DFT results

Formula, Symmetry, System, Functional, Remark, Result
wurtzite AlN, P63mc, "B on Al's site next to interstitial N, charge -1, Cs symmetry, local vibrational mode: the 2nd highest of 3", RPBE at r2SCAN's lattice, -, wave number within the harmonic approximation 964 cm^-1
bare (0001)-oriented Ru, -, "band of the Ru-O stretch of O bonded to Mo and Ru (mixed with the Mo-Cl stretch of Cl bonded to Mo; the higher in wavenumber of 2 such; one mode per cell) at the reacting site after the step MoO2Cl2 → MoO2Cl* + Cl*, simulation cell of 1.0 nm²", rev-vdW-DF2, such values missed their lab check in r2SCAN+rVV10; the product may have lower forms, wave number (harmonic) 418 cm^-1
(101)-oriented alpha-cristobalite SiO2 with 4.9 Q3 Si-OH surface sites per nm², -, "band of the Si-O stretch of OH bonded to Hf and Si (one mode per cell) at the reacting site after the step O-Hf(OMe)3* + H2S → O-Hf(OMe)2(SH)* + MeOH (earlier: Hf(OMe)4 monomer binds at O-H and loses OMe as MeOH), simulation cell of 1.6 nm²", r2SCAN+rVV10, "such values missed their lab check in r2SCAN+rVV10; the product may have lower forms; less sure, as it couples to atoms that were held", wave number (harmonic) 835 cm^-1
zinc-blende GaAs, F-43m, "C on As's site next to Sn on Ga's site, charge 0, C3v symmetry, local vibrational mode: the 2nd highest of 2, mainly a stretch of Sn-C", HSE06 at r2SCAN's lattice, -, vibrational wavenumber in the harmonic approximation using a cell with 64 sites and a single k point 537 cm^-1
bare (111)-oriented Ir, -, "band of the C-H stretch of CH bonded to two C and Ru (the lower in wavenumber of 2 such; one mode per cell) at the reacting site after the step Ru(EtCp)2 → C14H17Ru* + H* (Ru(EtCp)2 dissociates at a C-H bond of an ethyl's CH3), simulation cell of 1.0 nm²", r2SCAN+rVV10, such values missed their lab check in r2SCAN+rVV10; the product may have lower forms, wave number (harmonic) 3158 cm^-1; 0→1 transition wavenumber (Morse oscillator estimate) 3024 cm^-1; harmonic wavenumber after deuteration (H → D) 2337 cm^-1
monoclinic ZrO2, P21/c, "Mg on Zr's site next to N on O's site, charge +3, at a 3-fold site of O, C1 symmetry, local vibrational mode: the highest of 3", PBEsol at r2SCAN's lattice, "its lab check passed, but had no case like this", wave number within the harmonic approximation 1258 cm^-1
amorphous InGaZnO4 slab bearing 6.9 OH per square nanometer of surface, -, "band of the O-H stretch of OH bonded to Ga (one mode per cell) at the reacting site after the step O-SiH3* + H2O → O-SiH2(OH)* + H2 (earlier: SiH3(NiPr2) binds at O-H and loses NiPr2 as HNiPr2), simulation cell of 1.2 nm²", rev-vdW-DF2, "such values missed their lab check in r2SCAN+rVV10; one small patch, and a learned potential made the glass; the product may have lower forms", wave number (harmonic) 3667 cm^-1
(0001) surface of β-Si3N4 bearing 6.0 NH2 and 6.0 NH per square nanometer, -, "band of the C-C stretch of CH bonded to two C (mixed with the Si-C stretch of C bonded to two C and Si; bend of CH bonded to two C; the 3rd highest in wavenumber of 3 such; one mode per cell) at the reacting site after the step N-H* + SiPh(OMe)3 → N-SiPh(OMe)2* + MeOH, simulation cell of 1.5 nm²", DFT-PBEsol, such values missed their lab check in r2SCAN+rVV10; the product may have lower forms, wave number (harmonic) 1109 cm^-1
bare GaN(10-10), -, "band of the rock of CH3 bonded to N (the 2nd highest in wavenumber of 3 such; one mode per cell) at the reacting site after the step SiMe3(NMe2) → SiMe3* + NMe2*, simulation cell of 1.0 nm²", rev-vdW-DF2, the product may have lower forms, wave number (harmonic) 1067 cm^-1
molybdenite (MoS2), No. 194, "O–P complex (O_S–P_S), 2H polytype, at the measured lattice, charge -1, C3v symmetry, local vibrational mode: the highest of 3", DFT-r2SCAN, -, wave number within the harmonic approximation 556 cm^-1; ¹⁸O-labelled mode wavenumber in the harmonic approximation (label replacing the ¹⁶O of the defect) 530 cm^-1
bare Mo(110), -, "band of the bend of CH bonded to two C and two Mo (mixed with the C-C stretch of CH bonded to two C and two Mo; the 6th highest in wavenumber of 7 such; 4 modes per cell) at the reacting site before the step C5H5* + H* → CpH (earlier: CpH dissociates at a bond to H), 1.1 nm² cell", rev-vdW-DF2, such values missed their lab check in r2SCAN+rVV10, intensity-weighted band center in the harmonic approximation 872 cm^-1
4H-SiC, No. 186, "Mg–Ti complex (Mg_Si–Ti_Si), 4H polytype, charge -1, C1 symmetry, local vibrational mode: the 2nd highest of 4, mostly of atoms other than the defect's Mg, in a phonon gap", PBEsol at r2SCAN's lattice, "its lab check passed, but had no case like this", wave number within the harmonic approximation 666 cm^-1
romarchite (SnO), -, "H–H complex (H_i–H_i), charge +2, C1 symmetry, local vibrational mode: the highest of 6, mainly a stretch of O-H", PBEsol at r2SCAN's lattice, the structure may be metastable in r2SCAN, wave number within the harmonic approximation 3231 cm^-1
zinc-blende InP, -, "Cd–Si complex (Cd_In–Si_In), charge 0, Cs symmetry, local vibrational mode: the 3rd highest of 8 found about its light atoms", DFT-r2SCAN, further local modes may be missing, wave number within the harmonic approximation 403 cm^-1; vibrational wavenumber in the harmonic approximation using a cell with 64 sites and a single k point 404 cm^-1; harmonic frequency with the defect's ²⁸Si replaced by ³⁰Si 395 cm^-1
cubic In2O3, -, "N–N complex (N_O–N_O), charge +2, C2 symmetry, local vibrational mode: the only one, mainly a stretch of N-N", HSE06 at r2SCAN's lattice, "its lab check passed, but had no case like this", wave number within the harmonic approximation 1444 cm^-1
bare (-111) surface of monoclinic HfO2, -, "band of the rock of CH3 bonded to N (the 2nd highest in wavenumber of 3 such; one mode per cell) at the reacting site after the step SiMe2(NMe2)2 → SiMe2(NMe2)* + NMe2*, simulation cell of 1.3 nm²", DFT-PBEsol, such values missed their lab check in r2SCAN+rVV10; the product may have lower forms, wave number (harmonic) 1127 cm^-1